Simulation summary

compound & space group & method & interband ε$_{2}$ averaged over 800–2500 nm \\
\hline
Sr$_{4}$Ba$_{2}$Sb$_{3}$F$_{2}$ & I4/mmm, tetragonal & r²SCAN+rVV10 & 3.3 \\
Ir$_{2}$CoFeTa$_{2}$Mg$_{2}$ & P-4m2, tetragonal & r²SCAN & 27 \\
Zn$_{3}$Rh & I4/mmm, tetragonal & r²SCAN & 27 \\
RhPt3B2 & Pm & r²SCAN & 21 \\
CuY$_{4}$C$_{2}$S & P-6m2, hexagonal & r²SCAN & 6.4 \\
PbTlPdBa & Cmc2$_{1}$, orthorhombic & r²SCAN & 28 \\
Ga$_{2}$Pt$_{4}$HfY & P-6m2, hexagonal & r²SCAN & 31 \\
RhNiGe & Pnma, orthorhombic & r²SCAN & 35 \\
Al$_{3}$Sc$_{2}$Y$_{3}$ & Immm, orthorhombic & r²SCAN & 25 \\
CoV$_{6}$Si & Pm-3, cubic & r²SCAN & 66 \\
NbNiRuIr & Pmmm & r²SCAN & 39 \\
Al$_{9}$Ir$_{3}$Sr$_{2}$ & Cmcm, orthorhombic & r²SCAN & 21 \\